amorphous mixed oxide of indium, gallium and zinc in the atomic proportions 3:1:1, O atom (bonded to 1 In, 1 Ga and 2 Zn; 2.77 Å from the defect) at an O vacancy holding one H (charge -1; as H on metal; the missing O was bonded to 2 In and 1 Zn; nearest metals Ga at 1.1 Å, Zn at 1.8 Å, Zn at 2.0 Å, In at 3.3 Å and Zn at 3.4 Å)
functional: HSE06 on r2SCAN geometries
remark: such values missed their lab check; a learned potential made the glass; it may ionize in a larger cell; metals trap two of the electrons, and in HSE06 such forms are almost never as stable as charge +1
nuclear quadrupole coupling constant C_Q of ¹⁷O: 3.40 MHz

gaseous Nb(NtBu)F3, name: (tert-butylimido)trifluoroniobium
functional: binary-encounter-Bethe (BEB) theory on Hartree-Fock orbitals with an ωB97M-V threshold
remark: not checked against measurements; Hartree-Fock's electronic state may differ from DFT's
kiz (Maxwellian, Te = 2 eV): 2.4e-16 m³/s
kiz (Maxwellian, Te = 3 eV): 2.2e-15 m³/s
kiz (Maxwellian, Te = 5 eV): 1.6e-14 m³/s
kiz (Maxwellian, Te = 10 eV): 1e-13 m³/s

a parallel bilayer of WSe2 sliding from AbA BcB to AbA CaC stacking, at -4% biaxial strain, sites lettered from the bottom, anions in capitals
functional: rev-vdW-DF2
remark: not checked against measurements; sensitive to the choice of valence shells
shear domain wall energy (Frenkel-Kontorova model): 1.019 eV/nm
Frenkel-Kontorova tensile soliton energy: 1.587 eV/nm
tensile soliton width (Frenkel-Kontorova model): 7.58 nm

amorphous InGaZnO4 with a low mass density of 5.24 g cm⁻³, In atom (bonded to 4 O; 3.96 Å from the defect) at an O vacancy holding one H (charge -1; as H on metal; the missing O was bonded to 2 Ga and 1 Zn; nearest metals Zn at 1.5 Å, Ga at 1.7 Å, Ga at 2.1 Å, In at 3.3 Å and In at 3.8 Å)
functional: r2SCAN
remark: not checked against measurements; a learned potential made the glass; metals trap two of the electrons, and in HSE06 such forms are almost never as stable as charge +1; without the cell's charged background, about 0.2 eV higher per unit of positive charge; with the core hole its sign may differ
initial-state chemical shift of the In 1s binding energy from its mean in the defect-free film: 0.30 eV
defect-induced initial-state shift in the In 1s binding energy of the same atom: -0.02 eV

Ru(CH2C(CH)CH2)(CO)3* dissociation to Ru(CO)3* and CH2C(CH)CH2* on Al-terminated RuAl(100)
functional: optB88-vdW//rev-vdW-DF2
remark: this method puts whole depositions too far uphill
reaction energy with each species adsorbed separately: -0.77 eV

boron nitride (space group F-43m), CTB on (111), rotation-type twin, free-carrier density 10×10²⁰ e⁻/cm³
functional: HSE06 on r2SCAN geometries
remark: not checked against measurements; the cell has little or no gap
fault energy per unit area: 139 mJ/m²

diamond cubic Si (space group Fd-3m), Pt on Si's site next to interstitial H, charge 0, spin 1/2, about Cs symmetry, nucleus: Si with 3 Si at 2.35 to 2.37 Å and 1 Pt at 2.38 Å, 2.38 Å from the atom with the most spin
functional: HSE06
remark: the isotropic part lacks core polarization
²⁹Si isotropic hyperfine coupling constant: 18.9 MHz
A_dip(²⁹Si) (A∥ = A_iso + 2A_dip): -0.41 MHz

gaseous MoO2(NEtMe)⁺, cation of: (ethylmethylamido)dioxomolybdenum
functional: ωB97M-V//ωB97X-D3(BJ)
spin multiplicity of the lowest electronic state: 1

first transition state in the aqueous cleavage of the Sn-O bond of Sn(OH)3-OIn(OH)2(H2O) (a cluster model of an oxide of In, Ga, Zn or Sn, such as IGZO or ITO) by HF2⁻, 3 further explicit waters, etchant at 1 mol/L, a path on which the metal first binds the new group; at this point: Sn-F forms and H transfer
functional: B3LYP-D4/C-PCM
tin–oxygen separation along the bond to the leaving group: 2.128 Å
imaginary frequency (absolute value): 42 cm⁻¹
interatomic distance r(Sn-F) for the developing bond: 3.259 Å
angle between the incoming and leaving groups at the reaction center: 92 degrees

clean NiAl(110) surface, surface Ni atom (bonded to 6 Al and 3 Ni, and to O of the adsorbate; 0.2 Å below the adsorbate-free surface's top heavy atom; one of 2 alike) beside intact adsorbed O3, surface coverage 1.08 nm⁻²
functional: r2SCAN+rVV10
remark: at best metastable, as a reacted form is lower
shortest Ni–Al bond: 2.31 Å
d_max(Ni–Al): 2.65 Å
shortest Ni-Ni bond distance: 2.72 Å
longest Ni–Ni bond length: 2.76 Å
length of the Ni-O bond to the adsorbed species: 1.97 Å

polar orthorhombic HfO2 (space group 29) with cation-site Mg at 3.12% and compensating O vacancies on 1.56% of the O sublattice, (001) layer strained biaxially by +2%, random alloy modelled by a single Hf31MgO63 SQS, no domain walls, long axis as 1 and polarization direction as 3, fluorite taken as the nonpolar reference
functional: r2SCAN+rVV10
clamped-ion e33: 0.54 C/m2
ionic contribution to the piezoelectric coefficient e33: -2.45 C/m2
clamped-ion elastic constant C33: 428 GPa

an extra Cu atom in amorphous ZnSnO3, charge +2, mean over cells
functional: r2SCAN
remark: not checked against measurements; a learned potential made the glass
migration barrier over 10 Å from the lowest-energy site: 1.72 eV

wurtzite gallium mononitride, B–vacancy complex (B_Ga–V_Ga), μ_tot(q = 0) = 3 μB, μ_tot(q = -1) = 2 μB, q = -1 in a metastable atomic configuration
functional: DD-r2SCAN
remark: the spin is unsure; the carrier changes its orbital on the way; such barriers missed their lab check, and real ones can be far lower
Marcus electron-capture barrier, q = 0: 0.87 eV

RP-phase Sr2TiO4 with 1 Zr_Ti per 4 f.u., SG P4/m, stress = 0, ideal RP axes a ≤ b
functional: PBEsol
remark: not checked against measurements
unit-cell edge length a: 3.910 Å
unit cell parameter b: 3.910 Å
c lattice parameter: 12.654 Å
formula unit volume Vfu: 96.72 Å3
average bond angle at the anions bridging octahedra: 170.7 degrees

O vacancy that has trapped two H in amorphous In–Ga–Zn oxide of composition In:Ga:Zn = 2:3:1
functional: HSE06 (relaxed in HSE06)
remark: a learned potential made the glass; not checked against measurements; in r2SCAN it would probably ionise first at some sites
standard deviation over sites of the lowest single-hop migration barrier for H moving between metal atoms, charge state 0: 0.51 eV

F-43m SiGe containing 7.3×10²⁰ cm⁻³ of Bi_Si defects (3.12% of Si sites), ordered-alloy model without spin-orbit coupling, periodic arrangement of neutral dopant atoms, undoped bulk r2SCAN cell dimensions
functional: LAK on r2SCAN geometries
remark: the same calculation in HSE06 missed its lab check
m*_opt (undoped host, rigid bands, same electron concentration): 0.376 m₀
unscreened free-carrier plasma energy from rigid filling of the undoped host's conduction bands to the same electron concentration: 1.64 eV